DFT results

MgHfPd2 (Fm-3m), Zr substituting for Hf, 1 in 8
functional: r²SCAN
substitution energy: 0.02 eV

CuFeSb (R-3m), Li substituting for Cu (6-fold site), 1 in 8
functional: r²SCAN
remark: doubtful: it includes the strain energy of another functional's geometry
substitution energy: -0.52 eV